| crystal | system | theory | remark | result |
|---|---|---|---|---|
| Si-N bond scission by aqueous NH3 in Si(NH2)3-N(SiH3)2 (a model cluster for Si3N4) | associative attack at 1 molar etchant, with 3 more water molecules included explicitly | ωB97M-V/SMD//B3LYP-D4 | this method missed its lab check; the change with temperature is unreliable; ωB97M-V's Si-N barriers are far below those from measured etch rates | Gibbs energy barrier at 80 °C (largest rise from the reactants or any minimum reached first) 129.9 kJ/mol; log10 of the Eyring rate per bond in s⁻¹ (80 °C, 1 mol/L of etchant) -6.3 |
| aqueous reaction Si(CH3)3-OSi(CH3)3 + OH⁻ (Si–O bond scission) | associative attack at 1 molar etchant, with 3 more water molecules included explicitly | ωB97M-V/SMD//B3LYP-D4 | this method missed its lab check; the change with temperature is unreliable | Gibbs energy barrier at 80 °C (largest rise from the reactants or any minimum reached first) 93.3 kJ/mol; log10 of the Eyring rate per bond in s⁻¹ (80 °C, 1 mol/L of etchant) -0.9 |
| the aqueous cleavage of the Si-N bond of Si(NH2)3-NH2 (a cluster model of silicon nitride) by water (helped by NH3) | 3 further explicit waters, etchant at 1 mol/L, associative path | ωB97M-V/SMD//B3LYP-D4 | this method missed its lab check; the change with temperature is unreliable; ωB97M-V's Si-N barriers are far below those from measured etch rates | Gibbs energy barrier at 80 °C (largest rise from the reactants or any minimum reached first) 83.0 kJ/mol; log10 of the Eyring rate per bond in s⁻¹ (80 °C, 1 mol/L of etchant) 0.6 |
| H2PO4⁻ attack on a Si(OSiH3)(OH)2-OSiH3 cluster representing SiO2 with Si–O bond rupture in aqueous medium | associative attack at 1 molar etchant, with 3 more water molecules included explicitly | ωB97M-V/SMD//B3LYP-D4 | this method missed its lab check; the change with temperature is unreliable | Gibbs energy barrier at 80 °C (largest rise from the reactants or any minimum reached first) 68.0 kJ/mol; log10 of the Eyring rate per bond in s⁻¹ (80 °C, 1 mol/L of etchant) 2.8; Gibbs energy barrier at 160 °C (largest rise from the reactants or any minimum reached first) 85.4 kJ/mol; log10 of the Eyring rate per bond in s⁻¹ (160 °C, 1 mol/L of etchant) 2.7 |
| the aqueous cleavage of the Si-H bond of Si(OH)F2-H by OH⁻ | 3 further explicit waters, etchant at 1 mol/L, associative path | ωB97M-V/SMD//B3LYP-D4 | this method missed its lab check; the change with temperature is unreliable | Gibbs energy barrier at 80 °C (largest rise from the reactants or any minimum reached first) 73.6 kJ/mol; log10 of the Eyring rate per bond in s⁻¹ (80 °C, 1 mol/L of etchant) 2.0 |
| aqueous cleavage of the Si-N bond of SiF3-N(SiH3)2 (a cluster model of silicon nitride) by HO2⁻ (keeping its O-O bond) | associative attack at 1 molar etchant, with 3 more water molecules included explicitly | ωB97M-V/SMD//B3LYP-D4 | this method missed its lab check; the change with temperature is unreliable; ωB97M-V's Si-N barriers are far below those from measured etch rates | Gibbs energy barrier at 80 °C (largest rise from the reactants or any minimum reached first, even off the path) 81.1 kJ/mol; log10 of the Eyring rate per bond in s⁻¹ (80 °C, 1 mol/L of etchant) 0.9 |
| water-induced Si–O bond scission of Si(CH3)3-OSi(CH3)3 in aqueous medium | pure water, 3 explicit water molecules added, direct reaction, no adduct formed | ωB97M-V/SMD//B3LYP-D4 | this method missed its lab check; the change with temperature is unreliable | Gibbs energy barrier at 80 °C (largest rise from the reactants or any minimum reached first) 173.8 kJ/mol; log10 of the Eyring rate per bond in s⁻¹ (80 °C, in pure water) -12.8; Gibbs energy barrier at 160 °C (largest rise from the reactants or any minimum reached first) 189.9 kJ/mol; log10 of the Eyring rate per bond in s⁻¹ (160 °C, in pure water) -9.9 |
| aqueous oxidation of the Si-Si bond of Si(OH)3-SiH3 (a cluster model of silicon) by peracetic acid with HF | multi-step oxidation pathway, 3 extra explicit waters, 1 mol L⁻¹ pre-associated etchant | ωB97M-V/SMD//B3LYP-D4 | this method missed its lab check; the change with temperature is unreliable | Gibbs energy barrier at 80 °C (largest rise from the reactants or any minimum reached first) 93.2 kJ/mol; log10 of the Eyring rate per bond in s⁻¹ (80 °C, 1 mol/L of preassociated etchant) -0.9 |
| In(OH)2(H2O)–OIn(OH)2(H2O) + H3O⁺(aq) (In–O acid hydrolysis, In2O3 cluster model) | 1 M etchant, +3 explicit H2O, hydrolytic cleavage | ωB97M-V/SMD//B3LYP-D4 | this method missed its lab check; the change with temperature is unreliable; the metal has fewer neighbors than in many solids, so may react far more easily than its film; the metal may hold too few waters; ωB97M-V's barriers on metals are below measured ones; forms with a further bridge, which can be much lower, were left out | Gibbs energy barrier at 80 °C (largest rise from the reactants or any minimum reached first) 52.8 kJ/mol; log10 of the Eyring rate per bond in s⁻¹ (80 °C, 1 mol/L of etchant) 5.1; Gibbs energy barrier at 160 °C (largest rise from the reactants or any minimum reached first) 54.4 kJ/mol; log10 of the Eyring rate per bond in s⁻¹ (160 °C, 1 mol/L of etchant) 6.4 |
| aqueous cleavage of the Si-N bond of Si(NHSiH3)2(OH)-NHSiH3 (a cluster model of silicon nitride) by NH2OH (by its O) | associative attack at 1 molar etchant, with 3 more water molecules included explicitly | ωB97M-V/SMD//B3LYP-D4 | this method missed its lab check; the change with temperature is unreliable; ωB97M-V's Si-N barriers are far below those from measured etch rates | Gibbs energy barrier at 80 °C (largest rise from the reactants or any minimum reached first) 76.9 kJ/mol; log10 of the Eyring rate per bond in s⁻¹ (80 °C, 1 mol/L of etchant) 1.5 |
| the aqueous cleavage of the Si-O bond of Si(NHSiH3)2(OH)-OSiH3 (a cluster model of silicon oxynitride) by HF2⁻ | 3 further explicit waters, etchant at 1 mol/L, associative path | ωB97M-V/SMD//B3LYP-D4 | this method missed its lab check; the change with temperature is unreliable | Gibbs energy barrier at 80 °C (largest rise from the reactants or any minimum reached first) 57.7 kJ/mol; log10 of the Eyring rate per bond in s⁻¹ (80 °C, 1 mol/L of etchant) 4.3 |
| the aqueous cleavage of the Si-O bond of Si(C2H5)(OH)2-OSiH3 (a cluster model of a low-k film or a silane's monolayer) by HF2⁻ | 3 further explicit waters, etchant at 1 mol/L, associative path | ωB97M-V/SMD//B3LYP-D4 | this method missed its lab check; the change with temperature is unreliable; a lower path may exist | Gibbs energy barrier at 80 °C (largest rise from the reactants or any minimum reached first) 73.0 kJ/mol; log10 of the Eyring rate per bond in s⁻¹ (80 °C, 1 mol/L of etchant) 2.1 |